DFT results

At the r2SCAN level, Fe3 Zn4 (I4/mmm) shows a calculated band gap of 0.00 eV. At the HSE06 level, Ba2 N2 Te1 (C2/c) shows a calculated band gap of 1.33 eV. At the r2SCAN+rVV10 level, Po3 U1 (P21/m) shows a calculated band gap of 0.08 eV. According to GW (G0W0 from r2SCAN), AgOF (P-1) has a calculated band gap of 2.16 eV. At the r2SCAN level, Ba4 Ga3 Pd1 (Pmm2) shows a calculated band gap of 0.00 eV. At the HSE06 level, Cs3 F8 Sb1 (P63mc) shows a calculated band gap of 5.07 eV. At the r2SCAN+U+rVV10 level, AgMnBr6 (C2/m) shows a calculated band gap of 0.00 eV. At the HSE06 level, C14H16F3NO2 (P-1) shows a calculated band gap of 5.34 eV. According to HSE06, Eu1 O6 Ra2 Sb1 (Fm-3m) has a calculated band gap of 3.34 eV. At the HSE06 level, F5 Li1 Sn2 (Cc) shows a calculated band gap of 4.19 eV. At the r2SCAN level, La8 Mg1 Zn2 (C2/m) shows a calculated band gap of 0.00 eV. At the HSE06 level, Ni4As3SeS4 (R3) shows a calculated band gap of 0.00 eV.